Computed values

Bi₆PuO₁₂ (bismuth plutonium oxide) (P1̄)
functional: r2SCAN+U
cell volume per atom: 16 A^3/atom